compound, case, theory, remark, result
pristine TiN(100), "Si atom (in Cl2Si; bonded to 2 Cl, and to N and Ti of the surface) of the adsorbed product of the step SiCl3* → SiCl2* + Cl* (earlier: Si2Cl6 dissociates at its bond to SiCl3; SiCl3 = trichlorosilyl), coverage 0.86 per nm²", r2SCAN on r2SCAN+rVV10 geometries, the program warned about the relaxation's electronic state; the product may have lower forms, "Si Bader charge (ground state) 1.66 e; q_Bader(Si) with the core hole (hole charge included) 1.20 e; screening electrons gained by the adsorbate with the core hole (Bader count, which overstates charge transfer) 1.02"
β-trisilicon tetranitride, "Si-Si pair (Si_N–Si_N), charge -2, on the N site with 3 Si at 1.73 to 1.74 Å, atom: Si with 3 Si at 2.15 to 2.20 Å, part of the defect", r2SCAN, -, net Bader charge on Si in the ground state 0.91 e; change in Si Bader charge relative to the perfect crystal -2.17 e